With r2SCAN, we obtain for the point defect Va_O^{×} in Ti2In2O7 in C2/m (oxygen-rich environment) a ΔEf of 4.7 eV.